With r2SCAN meta-GGA, we obtain for a random alloy of CoAl0.733Zr0.267 in Pm-3m a mean abs. μ_spin in Co spheres of 0.81 μ_B.

With r²SCAN+rVV10, we obtain for a randomly mixed alloy of Ti0.762V0.238Te2 in No. 164 a mean abs. μ_spin in Ti spheres of 0.08 μ_B and a mean abs. μ_spin in V spheres of 1.81 μ_B.

Calculations on a randomly mixed alloy of Gd1.75In0.25O3 in No. 206 with r2SCAN meta-GGA yield a mean abs. μ_spin in Gd spheres of 6.85 μ_B.

With r2SCAN meta-GGA, we obtain for a randomly mixed alloy of Fe0.25Mn0.75CoP in No. 62 a mean abs. μ_spin in Mn spheres of 3.13 μ_B, a mean abs. μ_spin in Fe spheres of 2.46 μ_B, a mean abs. μ_spin in Co spheres of 0.13 μ_B and a mean abs. μ_spin in P spheres of 0.06 μ_B.

Calculations on a randomly mixed alloy of Zn0.5Co0.5PtF6 in No. 148 with r²SCAN+U yield a mean abs. μ_spin in Co spheres of 2.64 μ_B.

Calculations on a random alloy of Zn0.75Mg0.25V2O4 in I41/a with r²SCAN+U yield a mean abs. μ_spin in V spheres of 1.50 μ_B.

Calculations on a randomly mixed alloy of Zr2Co0.75Ir0.25 in No. 140 with r2SCAN meta-GGA yield a mean abs. μ_spin in Co spheres of 0.89 μ_B.

Calculations on a randomly mixed alloy of Fe0.767Ni0.233Al in No. 221 with r2SCAN meta-GGA (remark: The cell didn't keep the structure that is given, since it was strained by 5%, so its values are those of a distorted form) yield a mean abs. μ_spin in Fe spheres of 2.09 μ_B.

With r2SCAN meta-GGA, we obtain for a randomly mixed alloy of V3.75Fe1.25SiB2 in No. 140 a mean abs. μ_spin in Fe spheres of 2.26 μ_B and a mean abs. μ_spin in V spheres of 0.06 μ_B.

Calculations on a randomly mixed alloy of Ge0.062Ni0.938O in No. 225 with r²SCAN+U yield a mean abs. μ_spin in Ni spheres of 1.65 μ_B.

Calculations on a randomly mixed alloy of Ni3Ge0.5Fe0.5 in No. 221 with r2SCAN meta-GGA yield a mean abs. μ_spin in Ni spheres of 0.57 μ_B and a mean abs. μ_spin in Fe spheres of 3.23 μ_B.

Calculations on a randomly mixed alloy of GdAl0.5Ti0.5O3 in No. 62 with r²SCAN+U yield a mean abs. μ_spin in Gd spheres of 6.84 μ_B and a mean abs. μ_spin in Ti spheres of 0.65 μ_B.

With r²SCAN+U, we obtain for a randomly mixed alloy of Zn0.25Co0.75PtF6 in No. 148 a mean abs. μ_spin in Co spheres of 2.64 μ_B.

With r²SCAN+U, we obtain for a randomly mixed alloy of Zn0.062Ni0.938O in No. 225 a mean abs. μ_spin in Ni spheres of 1.66 μ_B.

With r²SCAN+U, we obtain for a random alloy of W0.25Rh0.75O2 in P42/mnm a mean abs. μ_spin in Rh spheres of 0.27 μ_B, a mean abs. μ_spin in W spheres of 0.27 μ_B and a mean abs. μ_spin in O spheres of 0.08 μ_B.

With r2SCAN meta-GGA, we obtain for a randomly mixed alloy of Co0.5Mo1.5B in No. 140 a mean abs. μ_spin in Co spheres of 1.36 μ_B.